First-principles data

Within DFT-r2SCAN, the zirconium palladium antimonide ZrPdSb (Pnma, orthorhombic) is found to have a total magnetic moment per atom of 0.00 Bohr magnetons per atom.
the scandium niobium silicide Sc2Nb3Si3 (Amm2, orthorhombic) was studied in DFT-r2SCAN, where its total magnetic moment per atom equals 0.00 Bohr magnetons per atom.
the manganese boride Mn5B6 (Cmmm, orthorhombic) was studied in r2SCAN+rVV10, where its total magnetic moment per atom equals 1.02 Bohr magnetons per atom.
Ga2AlAsTe3 (Cm, monoclinic) was studied in r2SCAN+rVV10, where its total magnetic moment per atom equals 0.00 Bohr magnetons per atom.
Within DFT-HSE06, the yttrium aluminum nitride YAl7N8 (Cm, monoclinic) is found to have a total magnetic moment per atom of 0.00 Bohr magnetons per atom.
the titanium copper germanide TiCuGe (Pnma, orthorhombic) was studied in DFT-r2SCAN, where its total magnetic moment per atom equals 0.00 Bohr magnetons per atom.
the magnesium tin fluoride Mg2SnF6 (P-31m, trigonal) was studied in DFT-HSE06, where its total magnetic moment per atom equals 0.00 Bohr magnetons per atom.
SrPd6Ga4 (P-6m2) was studied in DFT-r2SCAN, where its total magnetic moment per atom equals 0.00 Bohr magnetons per atom.
the lanthanum platinum silicide La2Pt3Si (Pmc21, orthorhombic) was studied in revTPSS, where its total magnetic moment per atom equals 0.00 Bohr magnetons per atom.
Within DFT-r2SCAN, the lanthanum magnesium germanide La4Mg7Ge6 (C2/m, monoclinic) (remark: the magnetic order is undecided) is found to have a total magnetic moment per atom of 0.06 Bohr magnetons per atom.
Within r2SCAN+U, double perovskite La2FeCrO6 (P21/c, monoclinic) is found to have a total magnetic moment per atom of 0.00 Bohr magnetons per atom.
Within r2SCAN+U, ScCrTeO6 (P321, trigonal) (remark: the magnetic order is undecided) is found to have a total magnetic moment per atom of 0.11 Bohr magnetons per atom.